First-principles data

rev-vdW-DF2 predicts that orthorhombic Ga6La2PtRh (space group Amm2, #38) (remark: doubtful: it includes the strain energy of another functional's geometry) has a mixing energy relative to LaPtGa3 and LaRhGa3 in the I4mm structure of 1.206 meV per atom.